Computed values

Bi₆IrO₁₂ (bismuth iridium oxide) (R3̄, no. 148) was studied in DFT (PBEsol), where its average volume per atom equals 15 Å³/atom.
Within r2SCAN meta-GGA, intermetallic K₂Mg₂Cd₁₅ (R3̄m, no. 166) is found to have an E_f of -0.1 eV/atom.